At the RPA@PBEsol level, Ru₃CoV₄ (Im-3m, no. 229) (remark: doubtful: it includes the strain energy of another functional's geometry) shows an energy of mixing from VRu and VCo in the Pm-3m structure of 2.197 meV/atom.